| crystal | symmetry | case | theory | result |
|---|---|---|---|---|
| SrGa2P2 | P2/m | temperature: 900, bands: hse06, carriers: holes, doping: 19 | AMSET without the carriers' screening of phonons (r²SCAN's bands fitted to HSE06's, with spin-orbit coupling) | Seebeck coefficient calculated with AMSET at 900 K and a hole concentration of 10¹⁹ cm⁻³ 360 uV/K; peak thermoelectric power factor (PF) for holes calculated with AMSET at 900 K 8.5 μW/(cm K²); maximum p-type power factor along the best axis at 900 K from AMSET 14.6 μW/(cm K²); ratio of the maximum p-type power factor along the best axis to the worst-axis power factor at the same carrier concentration (AMSET, 900 K) 6.6; peak p-type ZT at 900 K with an assumed lattice thermal conductivity 0.56 |
| Ca₃Sb₂ | P3̄m1 | temperature: 900, bands: hse06, carriers: holes, doping: 19 | AMSET without the carriers' screening of phonons (r²SCAN's bands fitted to HSE06's, with spin-orbit coupling) | Seebeck coefficient calculated with AMSET at 900 K and a hole concentration of 10¹⁹ cm⁻³ 359 uV/K; peak thermoelectric power factor (PF) for holes calculated with AMSET at 900 K 3.9 μW/(cm K²); maximum p-type power factor along the best axis at 900 K from AMSET 7.1 μW/(cm K²); ratio of the maximum p-type power factor along the best axis to the worst-axis power factor at the same carrier concentration (AMSET, 900 K) 3.1; peak p-type ZT at 900 K with an assumed lattice thermal conductivity 0.30 |
| Mg2HgTe3 | I-4m2 | temperature: 900, bands: hse06, carriers: holes, doping: 19 | AMSET without the carriers' screening of phonons (r²SCAN's bands fitted to HSE06's, with spin-orbit coupling) | Seebeck coefficient calculated with AMSET at 900 K and a hole concentration of 10¹⁹ cm⁻³ 466 uV/K; peak thermoelectric power factor (PF) for holes calculated with AMSET at 900 K 7.5 μW/(cm K²); maximum p-type power factor along the best axis at 900 K from AMSET 10.7 μW/(cm K²); ratio of the maximum p-type power factor along the best axis to the worst-axis power factor at the same carrier concentration (AMSET, 900 K) 9.0; peak p-type ZT at 900 K with an assumed lattice thermal conductivity 0.49 |
| ZnAs | Pbca | temperature: 900, bands: hse06, carriers: holes, doping: 19 | AMSET without the carriers' screening of phonons (r²SCAN's bands fitted to HSE06's, with spin-orbit coupling) | Seebeck coefficient calculated with AMSET at 900 K and a hole concentration of 10¹⁹ cm⁻³ 369 uV/K; peak thermoelectric power factor (PF) for holes calculated with AMSET at 900 K 32.7 μW/(cm K²); maximum p-type power factor along the best axis at 900 K from AMSET 41.0 μW/(cm K²); ratio of the maximum p-type power factor along the best axis to the worst-axis power factor at the same carrier concentration (AMSET, 900 K) 1.7; peak p-type ZT at 900 K with an assumed lattice thermal conductivity 1.40 |
| GeHfIrLi₂RhSiTi | R3m | temperature: 900, bands: hse06, carriers: holes, doping: 19 | AMSET without the carriers' screening of phonons (r²SCAN's bands fitted to HSE06's, with spin-orbit coupling) | Seebeck coefficient calculated with AMSET at 900 K and a hole concentration of 10¹⁹ cm⁻³ 660 uV/K; peak thermoelectric power factor (PF) for holes calculated with AMSET at 900 K 71.4 μW/(cm K²); maximum p-type power factor along the best axis at 900 K from AMSET 76.4 μW/(cm K²); ratio of the maximum p-type power factor along the best axis to the worst-axis power factor at the same carrier concentration (AMSET, 900 K) 1.1; peak p-type ZT at 900 K with an assumed lattice thermal conductivity 2.84 |
| CSi₂ | P4₂/ncm | temperature: 900, bands: hse06, carriers: holes, doping: 19 | AMSET without the carriers' screening of phonons (r²SCAN's bands fitted to HSE06's, with spin-orbit coupling) | Seebeck coefficient calculated with AMSET at 900 K and a hole concentration of 10¹⁹ cm⁻³ 377 uV/K |
| Au₂PdSe₆Si₂ | Pbam | temperature: 900, bands: hse06, carriers: holes, doping: 19 | AMSET without the carriers' screening of phonons (r²SCAN's bands fitted to HSE06's, with spin-orbit coupling) | Seebeck coefficient calculated with AMSET at 900 K and a hole concentration of 10¹⁹ cm⁻³ 450 uV/K; peak thermoelectric power factor (PF) for holes calculated with AMSET at 900 K 5.0 μW/(cm K²); maximum p-type power factor along the best axis at 900 K from AMSET 7.0 μW/(cm K²); ratio of the maximum p-type power factor along the best axis to the worst-axis power factor at the same carrier concentration (AMSET, 900 K) 1.9; peak p-type ZT at 900 K with an assumed lattice thermal conductivity 0.40 |